{"formula": "amorphous InZnO_x (In/Zn = 1/5)", "case": "O atom (bonded to 1 In and 3 Zn; 3.95 Å from the defect) at an O vacancy (charge 0; the missing O was bonded to 2 In and 2 Zn; nearest metals Zn at 1.7 Å, In at 1.9 Å, In at 2.3 Å, Zn at 2.3 Å and Zn at 2.9 Å)", "xc": "HSE06 on r2SCAN geometries", "remark": "such values missed their lab check; a learned potential made the glass; it may ionize in a larger cell", "quadrupole coupling C_Q of ¹⁷O [MHz]": 3.14}